Calculated properties

* Sc2Mg2Ru [I4/mmm]: DFT-r2SCAN crystal density 3.86 g/cm³, E_compound − E_competing phases -7 meV/atom, crystal binding energy relative to isolated atoms 3.90 eV atom⁻¹, density of states at the Fermi energy 0.45 per eV per atom